Calculated properties

crystal & space group & case & functional & result \\
\hline
LuAgSSe & #166 & - & HSE & theoretical band gap 2.26 eV \\
boron nitride & #42 & at p = 0.5 GPa & rev-vdW-DF2 & lowest optical phonon at the zone centre (negative if imaginary) 741.6 cm⁻¹ \\
Na2PbCdCl6 & R3 & - & GGA-PBEsol & elastic constant C13 22.13 GPa; elastic constant C33 37.15 GPa; elastic constant C44 11.60 GPa; Poisson's ratio (Hill average) 0.348; longitudinal speed of sound in a polycrystal 3.310 km/s; transverse speed of sound in a polycrystal 1.598 km/s \\
Mg4SnGe & P4/mmm & - & PET-OMAD-S (machine-learned potential) & volume 23.5 Å³ per atom \\